Computed values

HSE06 hybrid DFT gives rhombohedral W₂NbB₆ in R3̄m (remark: doubtful: it includes the strain energy of another functional's geometry) a formation energy of -0.32 eV/atom.
r2SCAN meta-GGA gives tetragonal Al₃Ni₂Co in P4/mmm a formation energy of -0.64 eV/atom.
MACE-MPA-0 (machine-learned potential) gives tetragonal PbMoHf₂ in P4/mmm a formation energy of -0.08 eV/atom.
DFT (PBEsol) gives Ag2Cu2TiS4 in I-42m a formation energy of -0.59 eV/atom.
SevenNet-0 (machine-learned potential) predicts that tetragonal Ti₂FeSi₂ in P4/mbm has a formation energy of -0.75 eV/atom.
MACE-MPA-0 (machine-learned potential) predicts that tetragonal AgIr₅ in P4/mmm has a formation energy of 0.14 eV/atom.
DFT (PBEsol) gives tetragonal Ga₂AuAgSm in P4/nmm a formation energy of -0.47 eV/atom.
r2SCAN+rVV10 gives triclinic ScAuBrI₃ in P1 a formation energy of -1.18 eV/atom.